Task: estimate the RPBE//r²SCAN+rVV10 result for the reaction C11H19O2* + H2 → Hthd + H* at a full inhibitor layer of 2,2,6,6-tetramethyl-3,5-heptanedione (enol) (bound by Hthd → C11H19O2* + ½ H2; 1.3 per nm²) on clean copper (111) surface (lateral cell area: 1.48 nm²) (remark: r2SCAN+rVV10 missed its lab check on layers' densities and losses).
Answer: activation barrier relative to the adsorbed state 0.15 eV, transition-state energy relative to the separated reactants 0.37 eV, ΔE, separated reactants → adsorbed products -1.33 eV, overall energy change of reaction from isolated reactants to isolated products -1.99 eV and by-product desorption energy -0.65 eV

Q: What does ωB97M(2)//PBE0-D3(BJ) give for the gas-phase reaction [BMeCl2]2 → 2 BMeCl2 (remark: not checked against measurements; the dimer is a loose pair)?
A: The ΔH_diss(298 K) is 10.5 kJ mol⁻¹.

Q: What does ωB97M-V//ωB97X-D3(BJ) give for the gas-phase dissociation SnMeI → SnI + CH3 (remark: not checked against measurements)?
A: The BDE at 0 K is 2.30 eV.

Task: estimate the RPBE//PBE0-D3(BJ) result for the gas-phase reaction Al(C2H5)2(hfac) → Al(CF2C(O)CHC(CF3)O)(C2H5) + CH3CH2F (hfac: hexafluoroacetylacetonate) (remark: not checked against measurements).
Answer: reaction enthalpy at 298 K 72.9 kJ mol⁻¹

Q: What does ωB97M-V//ωB97X-D3(BJ) give for the gas-phase dissociation AsH2(NEt2) → AsH2 + NEt2 (remark: not checked against measurements)?
A: The BDE at 0 K is 2.18 eV.

Q: What does ωB97M-V/SMD//B3LYP-D4 give for the third transition state in the aqueous cleavage of the Si-O bond of Si(NHSiH3)(OSiH3)(OH)-OSiH3 (a cluster model of silicon oxynitride) by acid hydrolysis with H3O⁺ (3 further explicit waters, etchant at 1 mol/L, associative path; at this point: H transfer)?
A: The bond order (Wiberg) of the Si–O linkage to the departing fragment is 0.46, the q_IAO(central Si) is 1.85 e and the IAO atomic charge on the departing O atom is -0.90 e.

Task: estimate the ωB97M-V//r²SCAN+rVV10 result for SiCl₄ adsorbate on 4H-SiC(0001̄) with a complete C–H termination layer (adsorbed as the whole molecule, 1.02 per square nanometre) (remark: not checked against measurements).
Answer: adsorbate binding energy Eb (more negative = stronger binding) -0.42 eV

Task: estimate the binary-encounter-Bethe (BEB) theory on Hartree-Fock orbitals with an ωB97M-V threshold result for gaseous Y(OMe)2 (name: dimethoxoyttrium) (remark: not checked against measurements; Hartree-Fock's electronic state may differ from DFT's).
Answer: electron-impact TICS at 8 eV 1.41 Å², electron-impact TICS at 10 eV 2.22 Å², electron-impact TICS at 12 eV 2.88 Å², electron-impact TICS at 15 eV 4.25 Å², electron-impact TICS at 20 eV 6.68 Å² and electron-impact TICS at 30 eV 10.1 Å²

Task: estimate the rev-vdW-DF2 result for ethanethiol inhibitor adsorbed on uncovered Ta(110) (adsorbed as the whole molecule, 0.81 per square nanometre) (remark: the same calculation in r2SCAN+rVV10 missed its lab check; at best metastable, as a reacted form is lower in r2SCAN+rVV10).
Answer: adsorbate binding energy Eb (more negative = stronger binding) -1.67 eV

Q: What does r²SCAN-D4/SMD//B3LYP-D4 give for acidic Si–N hydrolysis (cluster: Si(NH₂)₃-NHSi(CH₃)₃, model for: SiCN, etchant: aq. H₃O⁺) (associative pathway, 3 additional explicit waters, etchant concentration 1 mol/L) (remark: this method missed its lab check; the change with temperature is unreliable; probably overstates the barrier, as another protonated group would leave first; ωB97M-V's Si-N barriers are far below those from measured etch rates)?
A: The log10 of the pseudo-first-order Eyring rate constant per bond in s⁻¹ at 80 °C and 1 mol/L etchant is 5.8 and the log10 of the pseudo-first-order Eyring rate constant per bond in s⁻¹ at 160 °C and 1 mol/L etchant is 6.9.

Q: What does r²SCAN on r²SCAN+rVV10 geometries give for an unsupported (001) thin film of brookite-phase TiO₂ with 6 cation layers (9.2 × 5.4 × 5.1 Å cell setting, surface peroxide formed by adding 2 O per face per 50 Å² cell) (remark: not checked against measurements)?
A: The surface energy (mean of both faces, relative to the crystal and free O2 at 0 K) is 1.49 J/m², the energy to add oxygen from O₂ to the adsorbate-free film as peroxide, per added atom (negative if downhill) is 0.531 eV and the abs. face-to-face vacuum-level offset is 0.08 eV.

Task: estimate the CCSD(T)//ωB97X-D3(BJ) result for the gas-phase dissociative ionization e⁻ + PbH → Pb + H⁺ + 2 e⁻ (remark: not checked against measurements; an atom's spin-orbit lowering may be too small).
Answer: 0 K thermochemical threshold energy 15.54 eV

Task: estimate the r²SCAN+rVV10 result for the reaction O-Hf(NEtMe)3* + HCOOH → O-Hf(NEtMe)2(O2CH)* + HNEtMe (co-reactant's ligand exchange; following O-H* + Hf(NEtMe)4 → O-Hf(NEtMe)3* + HNEtMe; the grafted Hf is bonded to one O and one OH of the surface) on α-cristobalite SiO₂(101) surface with a single-silanol density of 4.9 nm⁻² (1.63 nm² slab cell) (remark: the saddle may be that of another motion).
Answer: Bader charge of the reacting Hf atom at the transition state 2.54 e, Bader charge of the reacting N atom at the transition state -1.26 e and Bader charge of the reacting H atom at the transition state 0.60 e

Task: estimate the r²SCAN+rVV10 on rev-vdW-DF2 geometries result for an ordered monolayer of the thiol C7H8S (R-SH → RS* + ½ H2, R = benzyl) on bare Ru(0001) substrate (3.97 × 10¹⁴ molecules/cm², 2 per cell) (remark: not checked against measurements).
Answer: reaction energy per molecule relative to the uncoated surface and gas-phase molecules (negative = favorable) -2.78 eV and bare-substrate work function 5.18 eV

Q: What does r²SCAN give for Pd substituting for Nb at the unstable stacking fault for 1/2[11̄1] slip on (110) in cubic niobium metal (Im3̄m)?
A: The palladium Bader net charge at the nearest site to the fault plane is -1.36 e, the nearest-neighbour distance of Pd at the site closest to the fault plane is 2.772 Å, the Q_Bader(Pd), far from the fault is -1.37 e, the shortest interatomic distance to Pd at a site far from the fault is 2.867 Å and the relaxation volume Ω_rel in the bulk-like region distant from the fault is -4.1 Å^3.

Task: estimate the r²SCAN+rVV10//rev-vdW-DF2 result for the reaction of adsorbed Ti(CH₃)Cl₃ with adsorbed H to give adsorbed Ti(CH₃)Cl₂ and adsorbed HCl on Al-terminated γ-TiAl(110) (remark: this method puts whole depositions too far uphill; the energy of spin polarization is rev-vdW-DF2's; the slab's lower magnetic state isn't used).
Answer: surface reaction energy ΔE, each adsorbate in its own cell 2.32 eV